Simulation summary

With BEEF-vdW, we obtain for the (110) face of Ga₂PdRu (Fm-3m) (thickness t = 6.4 Å) (remark: doubtful: it includes the strain energy of another functional's geometry) a specific surface energy of 1.1 J/m².

Calculations on an In-on-Ge substitution (In_Ge) (site 1 of 4) in C₂Ge₃ (I-4m2) (doped with 3.33% indium) with r²SCAN yield a cell parameter a of 3.372 Å, a c-axis length of 24.37 Å, an average distance from the impurity site to the 4 nearest atoms of 2.202 Å and an atomic volume change ΔΩ/Ω0 of 1.091 %.

With HSE12s, we obtain for a nanosheet of Sb₂SeTe₂ (P2₁/m) (number of layers: 2) an IP of 5.2 eV.

Calculations on the (11-20) face of AgBiSr (P6₃mc) (thickness t = 4.9 Å) with HISS yield an IP of 3.8 eV.

With PET-OMat-S (machine-learned potential), we obtain for Ca₂CoMgS₄ (Pmm2) a mean atomic volume of 21 Å3/atom.

Calculations on a Zr-on-Sc substitution (Zr_Sc) (site 2 of 2) in LaSc₆Y (P-6m2) (doped with 5.56% zirconium) with HSE06 yield a density of states N(E) averaged over approximately EF ± 0.4 eV of 1.275 states/eV per atom.

Calculations on a neutral Ga self-interstitial (Gaᵢ) in As₅Ga₃In₂ (Cm) (supercell of 30 atoms) with HSE06 yield a calculated widest band gap in the vicinity of the Fermi level of 0.744 eV and a calculated electronic gap between occupied and empty levels of 0.000 eV. Measurements on Ga0.6In0.4As (alloy, F-43m) find a band gap of 0.9 eV (polycrystal, direct, n-type, extrapolated to 0 K, optical absorption).

Calculations on Br₂S₂Zr (P-1) with LDA (remark: doubtful: it includes the strain energy of another functional's geometry) yield a formation energy of -1.5 eV per atom.

With LDA, we obtain for Cr₂Pd₃Pt₃ (Fmmm) an incompressibility of 257 GPa.

With LDA, we obtain for a neutral Sn vacancy in SnZnGe2O6 (R3) (40-atom cell, from the pure elements) (remark: doubtful: it includes the strain energy of another functional's geometry) a ΔEf of -2.5 eV.

Calculations on Ba₂Ca₇ (P-31m) with optB88-vdW yield a density of states N(E) averaged over approximately EF ± 0.2 eV of 1.231 states/eV per atom.

Calculations on Ag₂AuC₆Na₃ (C2/m) with PET-OMat-S (machine-learned potential) yield a S-wave velocity of the polycrystalline material of 2.209 km s⁻¹ and a θD from elastic constants of 275.0 K.

With PBEsol, we obtain for a Cd-on-Pt substitution (Cd_Pt) in NbPt₂ (Immm) (1 of 18 replaced) a density of states N(E) averaged over approximately EF ± 0.4 eV of 0.541 states/eV per atom.

With HSE06, we obtain for La3Al4Ge2 (C2/m) a calculated E_gap of 0.0 eV.

Calculations on a neutral Nb-on-As antisite in AsNbO4 (P-1) (36-atom cell) with r2SCAN+D3(BJ) (remark: doubtful) yield a max. atomic spin moment ms of 0.588 μB.

With HSE06, we obtain for the (100) surface of ScCoBN (P4/nmm) (6.6 Å film) an electron work function of 3.7 eV.